First-principles data

With transition-state theory on HSE06-D3(BJ)//r2SCAN+rVV10, we obtain for the reaction O-[C3H9Si]* + MoO2Cl2 → O-MoOCl2(O[C3H9Si])* at a full inhibitor layer of (dimethylamino)trimethylsilane (bound by SiMe3(NMe2) + H* → SiC3H9* + C2H7N; 2.7 per nm²), less one molecule per cell, on amorphous Al2O3 with 7.2 OH per nm² (1.11 nm² cell, gas at 10 Pa) (remark: not checked against measurements; from a constrained structure, not a true saddle; one patch of a glass that a learned potential made; the product can fall back, so it assumes a further step that takes 1 s; the slab has a lower form; with estimated vibrations) a log10 of the net rate per site in s⁻¹, ignoring competing reactions (250 °C) of -3.9, a log10 of the net rate per site in s⁻¹, ignoring competing reactions (400 °C) of -2.4 and a log10 of the net rate per site in s⁻¹, ignoring competing reactions (550 °C) of -4.3.
With DD-r2SCAN, we obtain for a Re atom occupying a Ga lattice site in beta-Ga<sub>2</sub>O<sub>3</sub> (#12) (lowest-energy configuration for each charge state) (remark: not checked against measurements) a transition level above valence band (+3/+2) of 1.51 eV, a pressure coefficient of the transition level's height above the valence band (+3/+2) of -8 meV/GPa and a pressure coefficient of the transition level's depth below the conduction band (+3/+2) of 53 meV/GPa.
With ωB97M-V//r2SCAN+rVV10, we obtain for the reaction Hf* + 4 F* + 4 Al(CH3)3(g) → Hf vacancy + Hf(CH3)4(g) + 4 AlF(CH3)2(g) at a top Hf atom (originally bonded to 6 F) on non-crystalline HfF<sub>4</sub> (1.39 nm² supercell) (remark: r2SCAN+rVV10 missed its lab check on which materials etch; one site of one small amorphous model) an overall reaction energy per atom removed of 4.17 eV.
With scalar-relativistic LDA, we obtain for an isolated pair of neutral Zn and Tl atoms (lowest electronic state found, spin-unrestricted) (remark: unlike r2SCAN's) a net number of unpaired spins (1.4 Å apart) of 1.